Calculated properties

MACE-MPA-0 (machine-learned potential) predicts that C3 Nb2 Ta1 Ti1 (R3m, no. 160) (remark: doubtful: the cell is unstable against strain in DFT) has a shear modulus (Hill average) of 43.77 GPa, a Young's modulus (Hill average) of 123.7 GPa, an elastic constant C11 of 453.7 GPa, an elastic constant C12 of 173.0 GPa, an elastic constant C13 of 149.6 GPa and an elastic constant C33 of 315.8 GPa.
DFT (PBEsol) gives Pb3 S4 Sr1 (Cmmm, no. 65) a shear modulus (Hill average) of 31.36 GPa, a Young's modulus (Hill average) of 79.81 GPa, a Poisson's ratio (Hill average) of 0.272, a longitudinal speed of sound in a polycrystal of 3.873 km/s and a transverse speed of sound in a polycrystal of 2.167 km/s.
PET-MAD-S 1.6 (machine-learned potential) predicts that ordered Cs0.5Na0.5MgSb0.5As0.5 (Imm2, no. 44) has a shear modulus (Hill average) of 12.22 GPa, a Young's modulus (Hill average) of 30.73 GPa, a highest zone-centre vibration of the computed cell of 330.5 cm⁻¹, an energy of mixing from CsNaMg2Sb2 and CsNaMg2As2 in the P4mm structure of 6.672 meV/atom, a Poisson's ratio (Hill average) of 0.257 and a longitudinal speed of sound in a polycrystal of 3.258 km/s.
DFT (PBEsol) predicts that CsRb2LaI6 (R3) has a shear modulus (Hill average) of 2.20 GPa, a Young's modulus (Hill average) of 6.07 GPa, an elastic constant C11 of 13.71 GPa, an elastic constant C12 of 9.97 GPa, an elastic constant C13 of 6.74 GPa and an elastic constant C33 of 7.96 GPa.
DFT (PBEsol) gives As1 C2 Sb1 Zr4 (P-6m2, no. 187) a shear modulus (Hill average) of 80.84 GPa, a Young's modulus (Hill average) of 206.9 GPa, an elastic constant C11 of 227.6 GPa, an elastic constant C12 of 114.3 GPa, an elastic constant C13 of 115.1 GPa and an elastic constant C33 of 269.7 GPa.
PET-OMAD-S (machine-learned potential) gives ordered TaW0.5Mo0.5N2 (P3m1, no. 156) a shear modulus (Hill average) of 210.7 GPa, a Young's modulus (Hill average) of 524.2 GPa, an elastic constant C11 of 575.5 GPa, an elastic constant C12 of 208.8 GPa, an elastic constant C13 of 199.6 GPa and an elastic constant C33 of 715.8 GPa.
DFT (PBEsol) gives Br1 Cd1 N1 Sr1 (R-3m, no. 166) a shear modulus (Hill average) of 25.37 GPa, a Young's modulus (Hill average) of 67.10 GPa, an elastic constant C11 of 111.6 GPa, an elastic constant C12 of 45.73 GPa and an elastic constant C13 of 37.35 GPa.
vdW-DF-C09 gives Li1 P1 Sn1 (P3m1, no. 156) a shear modulus (Hill average) of 13.90 GPa, a Young's modulus (Hill average) of 36.02 GPa, an elastic constant C11 of 83.91 GPa, an elastic constant C12 of 26.96 GPa, an elastic constant C13 of 12.62 GPa and an elastic constant C33 of 30.10 GPa.
PET-OMat-S (machine-learned potential) predicts that Cu2CdSnS2Se2 (C2) has a shear modulus (Hill average) of 21.52 GPa, a Young's modulus (Hill average) of 57.39 GPa, a highest zone-centre vibration of the computed cell of 301.7 cm⁻¹, a Poisson's ratio (Hill average) of 0.333, a longitudinal speed of sound in a polycrystal of 4.094 km/s and a transverse speed of sound in a polycrystal of 2.047 km/s.
SevenNet-0 (machine-learned potential) predicts that Ag7 Cu1 Ge1 (Imm2, no. 44) has a shear modulus (Hill average) of 13.61 GPa, a Young's modulus (Hill average) of 38.88 GPa, a highest zone-centre vibration of the computed cell of 145.9 cm⁻¹, an energy of mixing from Cu8Ge and Ag8Ge in the I4/mmm structure of 29.07 meV/atom, a Poisson's ratio (Hill average) of 0.428 and a longitudinal speed of sound in a polycrystal of 3.379 km/s.
PET-OMAD-S+D3(BJ) (machine-learned potential) predicts that Ca2 Na1 O1 P1 (P4/mmm, no. 123) has a shear modulus (Hill average) of 54.37 GPa, a Young's modulus (Hill average) of 129.7 GPa, an elastic constant C11 of 161.7 GPa, an elastic constant C12 of 37.70 GPa, an elastic constant C13 of 20.65 GPa and an elastic constant C33 of 153.2 GPa.
SevenNet-l3i5 (machine-learned potential) gives Co4 Pt1 Sc1 (F-43m, no. 216) a shear modulus (Hill average) of 61.26 GPa, a Young's modulus (Hill average) of 164.0 GPa, an elastic constant C11 of 252.2 GPa, an elastic constant C12 of 127.4 GPa, an elastic constant C44 of 60.50 GPa and a Poisson's ratio (Hill average) of 0.338.
EAM (force field) predicts that Cu1 W2 (Fmmm, no. 69) (remark: doubtful: it relaxed to a cell whose proportions differ from the given one's by over 8%) has a shear modulus (Hill average) of 97.03 GPa, a Young's modulus (Hill average) of 248.7 GPa, a Poisson's ratio (Hill average) of 0.281, a longitudinal speed of sound in a polycrystal of 4.517 km/s, a transverse speed of sound in a polycrystal of 2.492 km/s and an elastic Debye temperature of 333.2 K.
r2SCAN meta-GGA gives ordered Zr0.25Ti0.75S2 (R-3m, no. 166) a shear modulus (Hill average) of 33.00 GPa, a Young's modulus (Hill average) of 81.54 GPa, a highest zone-centre vibration of the computed cell of 376.5 cm⁻¹, a Poisson's ratio (Hill average) of 0.236, a longitudinal speed of sound in a polycrystal of 5.393 km/s and a transverse speed of sound in a polycrystal of 3.171 km/s.
DFT (PBEsol) predicts that ordered Ba0.5Ca0.5Te (R-3m, no. 166) has a shear modulus (Hill average) of 20.51 GPa, a Young's modulus (Hill average) of 51.72 GPa, an elastic constant C11 of 60.79 GPa, an elastic constant C12 of 19.71 GPa and an elastic constant C13 of 26.78 GPa.
MACE-MPA-0 (machine-learned potential) gives Ba1 Nb1 O6 Sr1 Ti1 (F-43m, no. 216) a shear modulus (Hill average) of 88.98 GPa, a Young's modulus (Hill average) of 225.7 GPa, an elastic constant C11 of 288.4 GPa, an elastic constant C12 of 99.06 GPa, an elastic constant C44 of 85.37 GPa and a Poisson's ratio (Hill average) of 0.268.
PET-MAD-S 1.6 (machine-learned potential) predicts that Ir1 Ru1 Si4 Ti4 (C2/m, no. 12) has a shear modulus (Hill average) of 75.80 GPa, a Young's modulus (Hill average) of 196.6 GPa, a highest zone-centre vibration of the computed cell of 499.3 cm⁻¹, an energy of mixing from Ti2IrSi2 and Ti2RuSi2 in the Immm structure of -5.699 meV/atom, a Poisson's ratio (Hill average) of 0.297 and a longitudinal speed of sound in a polycrystal of 6.225 km/s.
SevenNet-l3i5+D3(BJ) (machine-learned potential) gives S5 Ta2 (C2/c, no. 15) a shear modulus (Hill average) of 29.88 GPa, a Young's modulus (Hill average) of 77.38 GPa, a Poisson's ratio (Hill average) of 0.295, a longitudinal speed of sound in a polycrystal of 4.098 km/s, a transverse speed of sound in a polycrystal of 2.210 km/s and an elastic Debye temperature of 269.4 K.
MACE-MPA-0 (machine-learned potential) gives Ga3 Ge2 Ti3 Zn1 (P-62m, no. 189) a shear modulus (Hill average) of 30.81 GPa, a Young's modulus (Hill average) of 84.96 GPa, an elastic constant C11 of 145.7 GPa, an elastic constant C12 of 109.6 GPa, an elastic constant C13 of 92.81 GPa and an elastic constant C33 of 169.5 GPa.
DFT (PBEsol) gives Ag1 F2 Na1 (P6_3/mmc, no. 194) a shear modulus (Hill average) of 13.87 GPa, a Young's modulus (Hill average) of 38.71 GPa, an elastic constant C11 of 78.07 GPa, an elastic constant C12 of 43.52 GPa and an elastic constant C13 of 54.79 GPa.
PET-MAD-S 1.6 (machine-learned potential) predicts that Ag1 I3 Mg1 (R-3, no. 148) has a shear modulus (Hill average) of 6.25 GPa, a Young's modulus (Hill average) of 16.37 GPa, an elastic constant C11 of 42.88 GPa, an elastic constant C12 of 20.37 GPa, an elastic constant C13 of 4.83 GPa and an elastic constant C33 of 12.78 GPa.
PET-MAD-S 1.6 (machine-learned potential) predicts that Al1 Ir1 Rh1 Zn1 (F-43m, no. 216) has a shear modulus (Hill average) of 109.5 GPa, a Young's modulus (Hill average) of 277.5 GPa, an elastic constant C11 of 325.8 GPa, an elastic constant C12 of 134.7 GPa, an elastic constant C44 of 120.0 GPa and a Poisson's ratio (Hill average) of 0.267.
EAM (force field) gives Ni8 Pd1 (I4/mmm, no. 139) a shear modulus (Hill average) of 75.66 GPa, a Young's modulus (Hill average) of 198.3 GPa, an elastic constant C11 of 295.6 GPa, an elastic constant C12 of 81.03 GPa, an elastic constant C13 of 145.7 GPa and an elastic constant C33 of 232.7 GPa.
PET-MAD-S 1.6 (machine-learned potential) gives C1 N2 Ta2 W1 (Cm, no. 8) a shear modulus (Hill average) of 196.1 GPa, a Young's modulus (Hill average) of 476.3 GPa, a Poisson's ratio (Hill average) of 0.214, a longitudinal speed of sound in a polycrystal of 5.977 km/s, a transverse speed of sound in a polycrystal of 3.604 km/s and an elastic Debye temperature of 537.8 K.
PET-MAD-S 1.6 (machine-learned potential) predicts that Cd1 K2 Si1 Te4 (I-42m, no. 121) has a shear modulus (Hill average) of 11.35 GPa, a Young's modulus (Hill average) of 28.57 GPa, an elastic constant C11 of 31.53 GPa, an elastic constant C12 of 13.51 GPa, an elastic constant C13 of 8.76 GPa and an elastic constant C33 of 55.34 GPa.
PET-OMat-S (machine-learned potential) gives Ba4PI5 (C2/m) a shear modulus (Hill average) of 6.84 GPa, a Young's modulus (Hill average) of 17.12 GPa, a Poisson's ratio (Hill average) of 0.252, a longitudinal speed of sound in a polycrystal of 2.263 km/s, a transverse speed of sound in a polycrystal of 1.304 km/s and an elastic Debye temperature of 116.9 K.
PET-OMAD-S (machine-learned potential) gives Bi2 Ca1 O6 (P-31m, no. 162) a shear modulus (Hill average) of 38.23 GPa, a Young's modulus (Hill average) of 99.35 GPa, an elastic constant C11 of 179.7 GPa, an elastic constant C12 of 94.25 GPa, an elastic constant C13 of 49.79 GPa and an elastic constant C33 of 81.25 GPa.
PET-OMat-S (machine-learned potential) gives ordered Mg0.25Cd0.5Hg0.25S (I-42m, no. 121) a shear modulus (Hill average) of 17.76 GPa, a Young's modulus (Hill average) of 47.89 GPa, an elastic constant C11 of 65.91 GPa, an elastic constant C12 of 46.01 GPa, an elastic constant C13 of 45.98 GPa and an elastic constant C33 of 66.80 GPa.
DFT (PBEsol) predicts that ordered Cd0.4Zn0.6S0.6Te0.4 (R3m, no. 160) has a shear modulus (Hill average) of 20.41 GPa, a Young's modulus (Hill average) of 54.61 GPa, an elastic constant C11 of 81.90 GPa, an elastic constant C12 of 43.18 GPa, an elastic constant C13 of 36.94 GPa and an elastic constant C33 of 108.9 GPa.
MACE-MPA-0 (machine-learned potential) gives ordered CsCuTe0.25Se0.75 (Cm, no. 8) a shear modulus (Hill average) of 4.86 GPa, a Young's modulus (Hill average) of 12.83 GPa, a highest zone-centre vibration of the computed cell of 304.2 cm⁻¹, an energy of mixing from CsCuSe and CsCuTe in the Cmcm structure of 6.807 meV/atom, a Poisson's ratio (Hill average) of 0.321 and a longitudinal speed of sound in a polycrystal of 2.126 km/s.
PET-MAD-S 1.6 (machine-learned potential) gives ordered YSc0.5Al0.5N2 (Pmmm, no. 47) a shear modulus (Hill average) of 123.4 GPa, a Young's modulus (Hill average) of 299.2 GPa, a Poisson's ratio (Hill average) of 0.212, a longitudinal speed of sound in a polycrystal of 8.178 km/s, a transverse speed of sound in a polycrystal of 4.943 km/s and an elastic Debye temperature of 699.7 K.
MACE-MPA-0 (machine-learned potential) gives Ca2 O5 Sc2 (C2/m, no. 12) a shear modulus (Hill average) of 65.52 GPa, a Young's modulus (Hill average) of 168.0 GPa, a Poisson's ratio (Hill average) of 0.282, a longitudinal speed of sound in a polycrystal of 7.880 km/s, a transverse speed of sound in a polycrystal of 4.340 km/s and an elastic Debye temperature of 608.4 K.